Calculated properties

## tungsten nitride (W4N3) (Cmmm)
DFT-r2SCAN results
calculated electronic band gap: 0.00 eV